First-principles data

[r²SCAN+rVV10] Si(100)-(2×1), with one F on each dimer atom, etch step (*Ge)(*Si)(*SiF)SiF + F(g) → (*Ge)(*SiF)SiF2 + *Si• (F• breaking the Si-Si back bond; Ge in place of one of the site's Si neighbours), 1.18 nm² cell: final-state length of the newly formed Si–F bond = 1.59 angstrom
[r²SCAN + T-matrix and Boltzmann transport] wurtzite ZnO, N(i), defect charge +1, spin moment 2 μB, concentration 1·10²⁰ cm⁻³, neglecting scattering by free electrons and holes (remark: this method missed its lab check on dopants that give free carriers; the defect's scattering is probably a little low; leaves out scattering by the defect's spin or reorientation; rough, as an atom is too loosely held to be harmonic): in-plane (⊥ c) lattice thermal conductivity at 300 K = 34.8 W m⁻¹ K⁻¹, lattice thermal conductivity along the c axis at 300 K = 37.3 W m⁻¹ K⁻¹
[r2SCAN] amorphous In-Ga-Zn oxide (In:Ga:Zn = 1:1:4), O atom (bonded to 2 In, 1 Ga and 1 Zn at 1.84 to 2.17 Å), defect-free, quenched sample 6 (remark: such values missed their lab check; a learned potential made the glass): nuclear quadrupole coupling constant C_Q of ¹⁷O = -2.24 MHz, EFG asymmetry parameter η = 0.18
[r²SCAN on HSE06 geometries] HfZrO4 (hafnium zirconium oxide) (#7), Mg(Hf)–W(Hf) complex, polar orthorhombic phase, Hf and Zr in alternate (001) planes, charge -1, spin 1/2, about C1 symmetry, nucleus: O with 2 Zr at 2.13 to 2.22 Å, 1 W at 2.15 Å and 1 Mg at 2.16 Å, 2.15 Å from the atom with the most spin (remark: the sign means little, as η is near 1): eQV_zz/h at the ¹⁷O nucleus = -1.60 MHz
[r²SCAN+rVV10] Rh(111) with no preadsorbed species, band of the symmetric Rh-C stretch of CH3 bonded to two Rh (one mode per cell) at the reacting site after the step OMe* → O* + CH3* (earlier: OMe is adsorbed alone), A_cell = 1.0 nm² (remark: such values missed their lab check in r2SCAN+rVV10; the product may have lower forms): harmonic vibrational frequency = 442 cm-1, harmonic band position after H → D exchange = 416 cm-1
[RPBE] Zn adatom on Ti(0001) (remark: the same calculation in r2SCAN+rVV10 missed its lab check on barriers): minimum activation energy for surface diffusion by hopping = 0.098 eV
[r2SCAN] substitutional chlorine impurity (Cl_O) in an amorphous oxide of In and Ga in the atomic ratio 3:1 (remark: a learned potential made the glass; not checked against measurements): site-to-site spread (1σ) in the reaction energy of filling V_O from ½Cl2 (empty q = +2, filled q = +1, EF at the CBM) = 0.61 eV
[r2SCAN] cubic Y2O3 (#206), Al(Y)–O(i) complex, charge +2, C1 symmetry, local vibrational mode: the highest of 3 (remark: its lab check passed, but had no case like this): harmonic frequency = 899 cm-1, harmonic frequency ω with the defect oxygen atom labeled as ¹⁸O instead of ¹⁶O = 872 cm-1
[RPBE//rev-vdW-DF2] Ru(EtCp)2 adsorbed on Al-terminated RuAl(100) precovered with 22.3 Ru per nm², lateral cell area: 1.61 nm² (remark: the same calculation in rev-vdW-DF2 missed its lab check on clean surfaces; an adsorbate's ring lies on the surface, and has nearly left its metal; it may split as it lands; the search may have missed a lower arrangement of the layer; it binds differently on the clean surface): change in adsorbate binding energy from the clean surface (positive = weakened, negative = strengthened) = -2.32 eV
[HSE06 ΔSCF] (001)Si/Si3N4 structure, Si atom (bonded to 4 Si at 2.32 to 2.37 Å; 3.2 Å from the defect's centre; 7.9 Å into the Si from the other interface) at interstitial H (charge +1; 8.3 Å into the Si from the interface) in a stack (remark: atoms' shifts narrowly missed their lab check; one small model of the interface; the frozen core made Si's shifts 12% too large in test molecules): Si 2p core-level shift relative to the same atom in the defect-free structure = 0.44 eV
[HISS] beta-Ga2O3, Fe(Ga)–H(i) complex, Ga site type: 6 × O at mean 2.00 Å, spin polarization 5 μB at q = +1 and 4 μB at q = 0, metastable minimum used for q = +1 (remark: the host also self-traps holes; such barriers missed their lab check, and real ones can be far lower): Eb,p (classical, CC diagram, q = 0 before capture) = 1.34 eV, nonradiative hole capture barrier in the Marcus approximation, charge state 0 before capture = 1.18 eV
[r²SCAN+rVV10//rev-vdW-DF2] MoO2(acac)2 on Mo(321) with 5.4 Al/nm² preadsorbed, 1.67 nm² cell, acac: acetylacetonate (remark: the same calculation in rev-vdW-DF2 missed its lab check on clean surfaces; an adsorbed state may be short-lived; the clean surface was searched harder than the layer): change in adsorbate binding energy from the clean surface (positive = weakened, negative = strengthened) = 1.20 eV